With r2SCAN+rVV10, we obtain for Rb$_{2}$Pr$_{2}$PaSe$_{6}$ in #12 a hole eff. mass (a direction) of 37 m0.
Calculations on Sr$_{2}$Pd$_{3}$AuSi$_{4}$ in #115 with r²SCAN yield an enthalpy of formation of -0.70 eV/atom.
Calculations on C11H13N5O4S in P-1 with r2SCAN+rVV10 yield a main component V$_{zz}$ of the EFG tensor at S of 6.79 ×10²¹ V/m², an electric field gradient asymmetry η at the sulfur nucleus of 0.52, an unsigned quadrupole coupling constant (QCC) of S of 11.4 MHz and a S NQR frequency ν$_{NQR}$ (highest line) of 5.95 MHz.
With r2SCAN+rVV10, we obtain for Ta$_{4}$MoS$_{10}$ in #8 a magnetic moment per atom of 0.13 μB/atom.
With r²SCAN, we obtain for Sc$_{5}$HfCu$_{6}$ in #65 a plasma energy ħω_p of 4.14 eV, an RMS Fermi velocity of 4.27 ×10⁵ m/s, an electrical resistivity times electron MFP of 12.9 ×10⁻¹⁶ Ω m², a minimum plasma energy ħω_p of 3.74 eV, a maximum plasma frequency of 4.38 eV and a resistivity–mean free path product along the best axis of 11.9 ×10⁻¹⁶ Ω m².
Calculations on Sr$_{4}$Fe$_{3}$ReO$_{12}$ in #229 with r2SCAN+U yield an electron DOS effective mass of 11 m0, a conduction-band effective DOS at 300 K of 8.6e+20 per cm³, a splitting between the lowest CB and the next like-spin CB of 0.00 eV, a hole effective mass m$_{h}$* of 0.72 m0, a density of states effective mass of holes of 2.5 m0 and a 300 K effective density of valence-band states N$_{V}$ of 1e+20 per cm³.
Calculations on Cs$_{2}$LiV$_{3}$F$_{12}$ in #148 with r2SCAN+U shifted to the HSE06 gap yield a long-wavelength index of refraction of 1.53, an electronic dielectric constant of 2.33, a real part of the complex refractive index at 589 nm of 1.54, an optical birefringence (λ → ∞) of 0.048, a birefringence at 589 nm of 0.045 and an Abbe's number of 37.
Calculations on Ti$_{2}$V$_{5}$W$_{5}$ in #156 with r²SCAN yield a plasma energy ħω_p of 4.63 eV, an RMS Fermi velocity of 3.89 ×10⁵ m/s, an electrical resistivity times electron MFP of 10.1 ×10⁻¹⁶ Ω m², a minimum plasma energy ħω_p of 4.60 eV, a maximum plasma frequency of 4.70 eV and a resistivity–mean free path product along the best axis of 10.1 ×10⁻¹⁶ Ω m².
With r²SCAN, we obtain for YFeAl$_{2}$ in #63 a μ$_{0M}$ of 0.33 T and an electron spin polarisation at ε$_{F}$ of -38 %.
Calculations on TlScTe$_{2}$ in #166 with HSE06 yield a calculated direct band gap of 1.09 eV, a calculated band gap including spin-orbit coupling of 0.35 eV and a calculated lowest direct bandgap including spin-orbit interaction of 0.92 eV.
With r²SCAN, we obtain for Ba$_{3}$CaOs$_{2}$O$_{9}$ in #164 a magnetic moment per atom of 0.00 μB/atom.
With r2SCAN+rVV10, we obtain for C$_{4}$H$_{5}$N$_{2}$SCl in #63 a calculated direct band gap deformation potential ∂E$_{g}$,dir/∂ln V of 2.15 eV and a bulk modulus B of 13.7 GPa.